Computed values

AlHF2* → AlHF* + F* on the Al-terminated NiAl(100) surface by harmonic transition-state theory on r2SCAN+rVV10//rev-vdW-DF2 (remark: the same calculation in rev-vdW-DF2 missed its lab check on barriers) -> log10 k_f(200 °C) in s⁻¹ 7.1, log10 k_f(300 °C) in s⁻¹ 8.1, log10 k_f(400 °C) in s⁻¹ 8.9, lg(k_rev/s⁻¹) at 300 °C, site-normalised, unit coverages 7.0, log10 of the reactive sticking probability at 300 °C 0.0